DFT results

SevenNet-l3i5 (machine-learned potential) gives a neutral missing arsenic atom (v_As) (site 2 of 3) in In4Al2As3Sb3 (space group P1) (24-atom cell, chemical potentials of the pure elements) a formation energy of 2.31 eV.

revPBE predicts that MoSiC2 (space group P3m1) has a near-Fermi-level density of states (DOS, window half-width ≈ 0.4 eV) of 0.409 states/eV per atom.

rev-vdW-DF2 gives a neutral missing tellurium atom (v_Te) (next to 3 Mo) in WMoS2Te2 (space group P3m1) (24-atom cell, chemical potentials of the pure elements) a formation energy of 2.20 eV.

HSE06@PBE predicts that the (100) face of indium gallium phosphide (InGa4P5) (space group Imm2) (4.0-Å-thick slab) has a VBM depth below vacuum of 6.04 eV.

DFT-PBEsol gives hafnium zirconium titanium oxide (Hf2ZrTiO8) (space group I-4) (remark: doubtful) a low-frequency dielectric constant of 41.8.

MACE-MPA-0 (machine-learned potential) predicts that germanium-site gallium (Ga_Ge) (next to 1 C) in Ge2SiC (space group P3m1) (1 in every 18 substituted) has a substitution energy E_sub of 0.21 eV.

PBE0@PBE predicts that the (110) face of zircon-type BNbO4 (4.4-Å-thick slab) has an electron affinity χ of 4.26 eV.

DFT-r2SCAN predicts that a neutral missing hafnium atom (v_Hf) (site 3 of 3) in Hf3TiC2N2 (space group R3m) (32-atom cell, chemical potentials of the pure elements) has a formation energy of 5.15 eV.

DFT-PBEsol gives the (100) surface of HfTiO4 (space group C2/m) (10.3 Å film) (remark: doubtful: it includes the strain energy of another functional's geometry) a surface formation energy of 1.09 J m⁻².

WC predicts that the (010) face of magnesium mercury zinc telluride (Mg2Hg2ZnTe5) (space group Cm) (6.8-Å-thick slab) has a calculated band-gap energy of 1.49 eV.

DFT (LDA) gives the (100) face of Cu2Sb-type manganese aluminum germanide (3.8-Å-thick slab) a magnetic moment per atom of 1.06 μ_B/atom.

DFT-r2SCAN gives tin germanide (SnGe) (space group Pmna) an E_form of 0.07 eV per atom.

HSE06@PBE predicts that a freestanding sheet of indium aluminum selenide (In2AlSe3) has a VBM depth below vacuum of 6.40 eV.

DFT-PBEsol gives Ni4GeSi3 (space group Pm) a near-Fermi-level density of states (DOS, window half-width ≈ 0.4 eV) of 0.305 states/eV per atom.

MACE-MPA-0 (machine-learned potential) gives Ir3Pd intermetallic (space group Pm-3m) a mean atomic volume of 14.5 Å3/atom.

LAK predicts that nitrogen-site carbon (C_N) (next to 3 Ge) in Zr3Ge3N8 (space group R3) (1 in every 16 substituted) (remark: doubtful: it includes the strain energy of another functional's geometry) has a substitution energy E_sub of 1.83 eV.

DFT (LDA) gives a freestanding sheet of α-tin monoxide (space group P4/nmm) (3L) an electron affinity χ of 4.26 eV. Experimentally, SnO (P4/nmm) has an electron affinity of 3.8 eV (printed film about 4 nm thick, UPS).

DFT (LDA) predicts that CrMnTe2 (space group R3m) has a near-Fermi-level density of states (DOS, window half-width ≈ 0.2 eV) of 0.874 states/eV per atom, an average vF of 2.380 10⁵ m/s, a spin polarization near the Fermi level of 20.22 % and a highest spin magnetic moment among all atomic sites of 4.151 μB.

DFT-PBE gives the (010) face of tantalum niobium oxide (TaNb3O8) (space group Cmmm) (7.0-Å-thick slab) a surface formation energy of 0.86 J m⁻².

DFT-PBE gives a neutral missing aluminum atom (v_Al) (site 2 of 2) in scandium indium aluminum nitride (Sc3InAl2N6) (space group P3m1) (48-atom cell, chemical potentials of the pure elements) (remark: doubtful: it includes the strain energy of another functional's geometry) a formation energy of 6.90 eV.

PET-MAD-S 1.6 (machine-learned potential) predicts that the (101) surface of PtS (space group P42/mmc) (12.2 Å film) has a surface formation energy of 1.09 J m⁻².

DFT-PBE predicts that cubic perovskite CsCdF3 (space group Pm-3m) has a calculated max. energy gap near EF of 3.266 eV and a calculated ε(lowest unoccupied) − ε(highest occupied) of 3.266 eV.

HSE06@PBE gives the (010) surface of GaAl2P3 (space group Imm2) (11.6 Å film) a calculated minimum direct band gap of 2.518 eV.

PBE+D3(BJ) gives selenium-site phosphorus (P_Se) (next to 3 Pt) in tin platinum selenide (SnPtSe4) (space group P-3m1) (1 in every 16 substituted) a lattice parameter a of 3.818 Å, a c-axis lattice parameter of 10.48 Å, a ⟨dNN⟩ (dopant site, 3-fold coordination) of 2.401 Å and a volume change per atom of -2.117 %.